First-principles data

GGA-PBEsol predicts that the Pt-Cu-Sn compound Pt3Cu4Sn (C2/m) has a lowest zone-centre optic mode frequency (negative when imaginary) of 68.24 cm⁻¹.
HSE predicts that the tungsten hafnium telluride WHfTe4 (Cm) (using the WVTe4 cell parameters) has a computed energy band gap of 0.00 eV.
PET-OMAD-S (machine-learned potential) predicts that BrI (Cmcm) (initial space group Cmcm) (remark: doubtful: it includes the strain energy of another functional's geometry) has a ΔEf of -0.24 eV atom⁻¹. In experiments on BrI (orthorhombic, Cmc21), the formation enthalpy is -10 kJ/mol.
HSE gives the sodium rhodium oxide Na3RhO4 (I4/mmm) a net spin moment of 0.25 μB per atom.
PBEsol+D3(BJ) gives rhombohedral arsenic ((0001) biaxial strain, ε∥ = +2.4%, ε⊥ = 0) a lowest zone-centre optic mode frequency (negative when imaginary) of 139.7 cm⁻¹.
MACE-MPA-0 (machine-learned potential) predicts that Na2ScTiO4 (P2/m) has a mean atomic volume of 11.5 Å3/atom.
r²SCAN predicts that LuNi2 Laves phase (Fd-3m) has a mass density of 11.31 g/cc, a mean distance to the closest neighbouring atom of 2.618 Å, a unit-cell parameter a of 7.003 Å and an average distance from the Lu site to its 16 nearest neighbors of 2.936 Å. As measured, it has a = 7.085 Å (C15 Cu2Mg type).
N12 gives ScTaPt4Ga2 (P-6m2) (remark: doubtful: it includes the strain energy of another functional's geometry) a ΔEf of -0.79 eV atom⁻¹.
r²SCAN gives the yttrium iron boride YFeB (P4/nmm) (under 4 GPa) (remark: doubtful: it relaxed to a cell whose proportions differ from the given one's by over 8%) a mean atomic volume of 15.2 Å3/atom.
LAK predicts that the yttrium palladium zinc oxide Y2PdZnO6 (R-3) has a computed minimum vertical band gap of 2.256 eV.
GGA-PBEsol predicts that Sr2CoH5 (I4mm) has a hole eff. mass (directional harmonic avg.) of 1.194 m₀, a modulus of rigidity (Hill average) of 30.35 GPa, a modulus of elasticity (Hill average) of 74.75 GPa, an elastic stiffness constant C11 of 80.95 GPa and an elastic stiffness constant C12 of 35.59 GPa.
HSE predicts that the Ni-Cu compound Ni5Cu3 (Cmmm) (remark: doubtful: it relaxed to a cell whose proportions differ from the given one's by over 8%) has a mean atomic volume of 11.7 Å3/atom.
r²SCAN predicts that the Nb-W-Fe compound Nb6WFe (Amm2) (using the V6WFe cell parameters) has a computed energy band gap of 0.00 eV.
PET-OMat-S (machine-learned potential) predicts that the titanium cobalt iridium phosphide Ti4Co3IrP4 (P-43m) has a ΔEf of -0.97 eV atom⁻¹.
HSE gives PbCd2SeTe2 (P3m1) (at 0.5 GPa) a computed energy band gap of 1.10 eV.
r²SCAN predicts that the Mg-Rh-Al compound Mg2RhAl (P63/mmc) has a B0 of 88 GPa.